{"compound": "anion dissociation (IrOCl4⁻ → IrOCl3⁻ + Cl, gas phase)", "method": "ωB97M-V//ωB97X-D3(BJ)", "remark": "not checked against measurements; a ground state's spin is unsure", "reaction energy for dissociation at 0 K [eV]": 2.22}
{"compound": "the gas-phase dissociation IrO(OH)2⁺ → IrO(OH) + OH⁺", "method": "ωB97M-V//ωB97X-D3(BJ)", "remark": "not checked against measurements", "reaction energy for dissociation at 0 K [eV]": 6.59}
{"compound": "reaction OsS⁻(g) → Os(g) + S⁻(g)", "method": "ωB97M-V//ωB97X-D3(BJ)", "remark": "not checked against measurements; includes a large, rough spin-orbit shift", "reaction energy for dissociation at 0 K [eV]": 3.91}
{"compound": "anion dissociation (MoFCl4⁻ → MoCl4⁻ + F, gas phase)", "method": "ωB97M-V//ωB97X-D3(BJ)", "remark": "not checked against measurements", "reaction energy for dissociation at 0 K [eV]": 4.52}
{"compound": "the gas-phase dissociation B(CF3)3⁻ → B(CF3)2⁻ + CF3", "method": "ωB97M-V//ωB97X-D3(BJ)", "remark": "not checked against measurements; a ground state's spin is unsure", "reaction energy for dissociation at 0 K [eV]": 4.97}
{"compound": "Mg(SH)2⁺ → Mg(SH)⁺ + SH (gas phase)", "method": "ωB97M-V//ωB97X-D3(BJ)", "remark": "not checked against measurements", "reaction energy for dissociation at 0 K [eV]": 1.48}
{"compound": "the gas-phase dissociation CdO⁺ → Cd + O⁺", "method": "ωB97M-V//ωB97X-D3(BJ)", "remark": "not checked against measurements; unsure, as CCSD(T) disagrees", "reaction energy for dissociation at 0 K [eV]": 6.21}
{"compound": "gas-phase dissociation Ge(O)Me2⁺ → Ge(O)Me + CH3⁺", "method": "ωB97M-V//ωB97X-D3(BJ)", "remark": "not checked against measurements", "reaction energy for dissociation at 0 K [eV]": 3.85}